Computed values

Co2Ni3Si10 (space group Immm, #71), +1.2% biaxial strain in the (001) plane; GFN1-xTB (tight binding); V/N 14.5 Å^3/atom
K4Cd4As2BiSb (space group I4mm), -1.2% biaxial strain in the (110) plane; HSE06 hybrid DFT; V/N 30.0 Å^3/atom
SrCaNi2O4 (space group I4/mmm, #139); GGA-PBEsol (remark: doubtful); V/N 11.9 Å^3/atom
Al4SiO4 (space group Cmc21, #36); GGA-PBEsol; V/N 15.6 Å^3/atom